Calculations on orthorhombic AlGe2AsO8 [Immm] (temperature: 300, grain: 20) with r2SCAN meta-GGA yield a phonon thermal conductivity along the c axis at room temperature from r2SCAN Boltzmann transport calculations of 39.42 W/mK.
Calculations on orthorhombic LiAg3Si2O6 [Pca21] (temperature: 300) with r²SCAN+rVV10 yield a r2SCAN-BTE phonon thermal conductivity at room temperature, maximised over all directions of 1.46 W/mK, an isotope-pure κ_ph at room temperature, averaged over directions (BTE, r2SCAN) of 1.18 W/mK, a four-phonon contribution to the total scattering rate of heat-carrying phonons at room temperature (BTE, r2SCAN) of 16.0 %, a phonon mean free path at 50% cumulative lattice thermal conductivity at room temperature (BTE, r2SCAN) of 2.6 nm, a phononic thermal conductivity κ_ph parallel to the crystallographic a axis at room temperature from the BTE at the r2SCAN level of 1.07 W/mK and a phonon thermal conductivity along b at room temperature from r²SCAN Boltzmann transport calculations of 1.46 W/mK.
Calculations on tetragonal Sc2Pt2SnTe [I-42d] with r2SCAN meta-GGA yield a total magnetic moment per atom of 0.0 Bohr magnetons per atom.
Calculations on orthorhombic BaAgScTe3 [Cmcm] with HSE06 hybrid DFT yield a calculated band-gap energy of 1.1 eV.
Calculations on monoclinic LiIn3GaP3TeS [P2] with r²SCAN+rVV10 yield an enthalpy of formation of -0.6 eV/atom.
With DD-RSH-CAM, we obtain for orthorhombic LiAl2PS2 [Cmc21] a calculated DD-RSH-CAM direct–fundamental gap difference E_g,dir − E_g of 0.12 eV.
With r2SCAN meta-GGA, we obtain for Li2ScTiB6 [P-6m2] an ω_ln of 50.9 meV, a r2SCAN London penetration depth λ_L in the clean limit of 65 nm, a ξ_0 (clean limit, r2SCAN) of 183 nm, a spread of SC gap Δ(k) over the FS, r2SCAN of 424 % and a λ⟨ω²⟩ (r2SCAN) of 1805 meV².
With r2SCAN meta-GGA, we obtain for trigonal BaMg2Bi2 [P-3m1] an enthalpy of formation of -0.8 eV/atom.
With r²SCAN+rVV10, we obtain for cubic Li2PdH6 [Fm-3m] a density of 2.88 g/cm^3, a formation energy ΔE_cp relative to the most competing phases of 47 meV/atom and a cohesive energy of 2.65 eV/atom.
Calculations on tetragonal AgZnBeAlSe4 [I-4] with evGW0 from r²SCAN yield an evGW0 direct band gap of 3.17 eV.
With r²SCAN+rVV10, we obtain for rhombohedral KNaTa2O6 [R3] a total magnetic moment per atom of 0.0 Bohr magnetons per atom.
Calculations on the (100) surface of Li2Pd5In2 [P4/mmm] with r2SCAN meta-GGA yield a surface energy per unit area of 1.2 J/m².
Calculations on tetragonal Ta3Se2 [I4/mmm] with r²SCAN+rVV10 yield a density of 12.00 g/cm^3, a formation energy ΔE_cp relative to the most competing phases of 37 meV/atom, a cohesive energy of 6.67 eV/atom and a D(E_F) of 0.35 per eV per atom.
Calculations on hexagonal Li2Cu3Al [P63/mmc] with r2SCAN meta-GGA yield a total magnetic moment per atom of 0.0 Bohr magnetons per atom.
Calculations on orthorhombic YSc2O4 [Cmcm] with r²SCAN, from the optical spectrum yield an ω_p,intra of 2.85 eV.
With r2SCAN meta-GGA, we obtain for trigonal Mg2Al2O5 [P-3m1] a density of 3.32 g/cm^3, a formation energy ΔE_cp relative to the most competing phases of 133 meV/atom and a cohesive energy of 5.82 eV/atom.